First-principles data

Q: What does MACE-MPA-0 (machine-learned potential) give for tetragonal LaAuAl₃ [I4mm, No. 107]?
A: The softest optical mode frequency at q = 0 (negative if unstable) is 70.36 cm^-1.

Q: What does DFT-PBEsol give for a two-dimensional structure of SbInSe₂Te?
A: The softest optical mode frequency at q = 0 (negative if unstable) is 26.96 cm^-1.

Task: estimate the rev-vdW-DF2 result for trigonal Bi₂NbTe₃ [P-3m1, No. 164] (remark: doubtful: it relaxed to a cell whose proportions differ from the given one's by over 8%).
Answer: softest optical mode frequency at q = 0 (negative if unstable) -150.9 cm^-1

Task: estimate the PET-OMat-S (machine-learned potential) result for cubic NiHg₄ [Im-3m, No. 229] (at a pressure of 3 GPa).
Answer: softest optical mode frequency at q = 0 (negative if unstable) 15.65 cm^-1

Task: estimate the PET-OMAD-S+D3(BJ) (machine-learned potential) result for α-Li₃N (+1% biaxial strain in (0001), no Poisson relaxation).
Answer: softest optical mode frequency at q = 0 (negative if unstable) -64.03 cm^-1

Task: estimate the DFT (LDA) result for ferroelectric NaNO₂ (uniaxial [010] strain of +1.6%).
Answer: softest optical mode frequency at q = 0 (negative if unstable) 148.1 cm^-1

Q: What does MACE-MPA-0+D3(BJ) (machine-learned potential) give for In2Al2PBi3 [Pmm2]?
A: The softest optical mode frequency at q = 0 (negative if unstable) is 32.53 cm^-1.

Task: estimate the EAM (force field) result for rhombohedral AgCoAl₂ [R3m, No. 160].
Answer: softest optical mode frequency at q = 0 (negative if unstable) 79.82 cm^-1

Task: estimate the MACE-MPA-0 (machine-learned potential) result for tetragonal HfGeO₄ [P-4m2, No. 115].
Answer: softest optical mode frequency at q = 0 (negative if unstable) 37.00 cm^-1

Task: estimate the GFN1-xTB (tight binding) result for hexagonal BN (+2% strain along the [1-100] axis, no transverse cell relaxation).
Answer: softest optical mode frequency at q = 0 (negative if unstable) 18.07 cm^-1

Q: What does PET-OMat-S (machine-learned potential) give for HfCrCSi [R3m]?
A: The softest optical mode frequency at q = 0 (negative if unstable) is 150.9 cm^-1.

Q: What does DFT (LDA) give for CuPt-ordered In₂AsSb?
A: The softest optical mode frequency at q = 0 (negative if unstable) is 36.28 cm^-1.

Task: estimate the CHGNet 0.3.0 (machine-learned potential) result for tetragonal NbAs [I4₁md, No. 109] (+2.4% biaxial strain in (001), no Poisson relaxation).
Answer: softest optical mode frequency at q = 0 (negative if unstable) 64.56 cm^-1

Q: What does DFT-PBEsol give for GeSiO4 [I-4m2]?
A: The softest optical mode frequency at q = 0 (negative if unstable) is 256.8 cm^-1.

Q: What does DFT-PBE give for orthorhombic Pb₂SnTiO₆ [Amm2, No. 38]?
A: The softest optical mode frequency at q = 0 (negative if unstable) is 34.04 cm^-1, the average high-frequency dielectric constant is 6.260 and the mean long-wavelength refractive index is 2.502.

Q: What does DFT-PBEsol give for cubic TiSiO₄ [F-43m, No. 216] (lattice fixed to that of ZrSiO₄)?
A: The softest optical mode frequency at q = 0 (negative if unstable) is 191.5 cm^-1 and the average high-frequency dielectric constant is 2.711.

Q: What does MACE-MPA-0+D3(BJ) (machine-learned potential) give for In2GaAlO6 [Cm]?
A: The softest optical mode frequency at q = 0 (negative if unstable) is 30.54 cm^-1.

Task: estimate the DFT-PBEsol result for 4H-GeC ((0001) biaxial strain, ε = -2%).
Answer: softest optical mode frequency at q = 0 (negative if unstable) 117.1 cm^-1

Task: estimate the DFT-PBEsol result for tetragonal PbCd₂F₆ [I4/mmm, No. 139] (remark: doubtful).
Answer: softest optical mode frequency at q = 0 (negative if unstable) -94.40 cm^-1

Task: estimate the Stillinger-Weber (force field) result for orthorhombic ZnHgSeTe [Pmm2, No. 25] (+1% biaxial strain in (100), no Poisson relaxation).
Answer: softest optical mode frequency at q = 0 (negative if unstable) 79.14 cm^-1

Task: estimate the PET-MAD-S 1.6+D3(BJ) (machine-learned potential) result for cubic perovskite CsCaCl₃.
Answer: softest optical mode frequency at q = 0 (negative if unstable) 54.53 cm^-1

Q: What does DFT-PBE give for rhombohedral SbAlNP [R3m, No. 160] (lattice fixed to that of GaAlNP)?
A: The softest optical mode frequency at q = 0 (negative if unstable) is 46.99 cm^-1.

Task: estimate the MACE-MPA-0 (machine-learned potential) result for hcp Hf [P6₃/mmc, No. 194].
Answer: softest optical mode frequency at q = 0 (negative if unstable) 58.38 cm^-1

Task: estimate the DFT-PBE result for LiNbO3-type MgSnO₃ (remark: doubtful: the cell isn't fully relaxed).
Answer: softest optical mode frequency at q = 0 (negative if unstable) 182.9 cm^-1

Task: estimate the DFT-PBEsol result for cubic MgCu₂ [Fd-3m, No. 227] (at a pressure of 10 GPa).
Answer: softest optical mode frequency at q = 0 (negative if unstable) 111.2 cm^-1

Task: estimate the DFT-PBEsol result for rhombohedral Al₂PSb [R3m, No. 160] ((0001) biaxial strain, ε = -1.6%).
Answer: softest optical mode frequency at q = 0 (negative if unstable) 67.27 cm^-1

Q: What does DFT-PBEsol give for AgAl [P-6m2]?
A: The softest optical mode frequency at q = 0 (negative if unstable) is 135.3 cm^-1.

Task: estimate the MACE-MPA-0 (machine-learned potential) result for tetragonal LaScN₂ [P4/mmm, No. 123] (lattice fixed to that of LaLuN₂).
Answer: softest optical mode frequency at q = 0 (negative if unstable) -344.9 cm^-1

Task: estimate the PET-OMAD-S+D3(BJ) (machine-learned potential) result for ε-InSe [P-6m2] (+2% biaxial strain in the (0001) plane).
Answer: softest optical mode frequency at q = 0 (negative if unstable) 24.06 cm^-1

Q: What does DFT-PBEsol give for MoSi2-type Hf2Cu [I4/mmm] (-1.6% biaxial strain in the (001) plane)?
A: The softest optical mode frequency at q = 0 (negative if unstable) is 125.4 cm^-1.

Task: estimate the DFT-r2SCAN result for cubic perovskite KSnI₃ (at a pressure of 6 GPa) (remark: doubtful: the k-mesh, or the interpolation on it, may be too coarse).
Answer: softest optical mode frequency at q = 0 (negative if unstable) -29.44 cm^-1

Task: estimate the PET-MAD-S 1.6 (machine-learned potential) result for rhombohedral CdZnSeTe [R3m, No. 160] ((0001) biaxial strain, ε = -1.6%).
Answer: softest optical mode frequency at q = 0 (negative if unstable) 41.19 cm^-1